ordered Cd0.75Zn0.25S0.5Se0.5(010) surface [Cm], 10.4 Å film / DFT (r2SCAN) / ionization potential: 6.1 eV
CaCd2C3N6 [C2/m] / CHGNet 0.3.0 (machine-learned potential) / volume: 14 Å³ per atom
In2Ga4P3As3 [P1] / DFT (PBEsol) / lattice constant a: 6.955 Å / lattice constant b: 6.961 Å / lattice constant c: 6.970 Å / density: 4.971 g/cm³ / mean distance to the nearest neighbour: 2.414 Å / mean distance from In to its 4 nearest neighbours: 2.574 Å
Ti2CrN3(001) surface [Immm], 4.4 Å film / DFT (PBEsol) / surface energy: 3.0 J/m²
AgCu3O2(0001) surface [R-3m], 9.2 Å film / PBEsol+U+D3 / electron affinity: 4.5 eV
C49 ZrSi2(001) surface, 5.5 Å film / PBE+rVV10L (remark: doubtful: it includes the strain energy of another functional's geometry) / surface energy: 1.9 J/m²
YGa2N3 [P3m1], Al-for-Ga substitution (site 2 of 2), 1 in 8 / DFT (r2SCAN) / substitution energy: -1.7 eV
tetragonal BaO2, Lu-for-Ba substitution, 1 in 8 / DFT (PBE) / substitution energy: -1.0 eV
Pd5TlAs [P4/mmm], neutral Tl antisite on the Pd site (12-fold site), 28-atom cell, from the pure elements / DFT (r2SCAN) / defect formation energy: 1.8 eV
MgPb3I8 [P2/m], sheet, 1 layer / PBE+D3(BJ) / hole mass (harmonic mean over directions): 1.932 m_e
InGaNAs(11-20) surface [P3m1], 5.6 Å film / RPBE+D3 / electron affinity: 4.3 eV
NbReB4 [P-6m2], neutral B monovacancy (site 1 of 6), 48-atom cell / DFT (LDA) / density of states within about 0.4 eV of the Fermi level: 0.322 states/eV per atom
Al2MnCu [P4/mmm], Co-for-Cu substitution, 1 in 8 / MACE-MPA-0 (machine-learned potential) / substitution energy: -0.9 eV
ordered NaBr0.5Cl0.5 [P4/mmm], neutral Li in an interstitial position, 32-atom cell, from the pure elements / PET-OMat-S (machine-learned potential) / defect formation energy: 0.6 eV
Rb4HCl3(110) surface [P4/mmm], 12.9 Å film / DFT (PBE) / ionization potential: 4.0 eV
Li2AgGe(0001) surface [R-3m], 14.4 Å film / DFT (PBE) / surface energy: 0.5 J/m²
ordered W0.75Mo0.25S1.75Te0.25 [Cm] / PBE+D3(BJ) / volume: 18 Å³ per atom
Sn2NBr [Pmn21] / PET-MAD-S 1.6+D3(BJ) (machine-learned potential) / shear modulus (Hill average): 21.91 GPa / Young's modulus (Hill average): 52.28 GPa / Poisson's ratio (Hill average): 0.193
TiIrSi2(100) surface [Pmn21], 3.9 Å film / DFT (r2SCAN) / density of states within about 0.2 eV of the Fermi level: 0.878 states/eV per atom
TiWO4 [Pc] / DFT (LDA) / density of states within about 0.4 eV of the Fermi level: 0.495 states/eV per atom
ordered Ge1.5Si1.5N4 [C2], Bi-for-Si substitution (site 1 of 2), 1 in 6 / DFT (PBE) (remark: doubtful: the moment doesn't fit the electron count, so bands are partly filled on this k-mesh) / net spin moment of the cell: 0.833 μB / largest spin moment on one atom: 0.122 μB
ordered Ga0.2Al0.8P0.6As0.4(11-20) surface [R3m], 7.9 Å film / DFT (PBEsol) / mean distance to the nearest neighbour: 2.365 Å / distance between the film's outermost nuclei: 6.614 Å / shortest distance between two atoms: 2.324 Å
ω-Zr [P6/mmm], (0001) surface, 8.3 Å film / DFT (r2SCAN) / work function: 3.3 eV [experiment: Zr (α, P63/mmc): work function = 4.05 eV]
B20 OsSi(001) surface, 9.5 Å film / PW91 / work function: 4.9 eV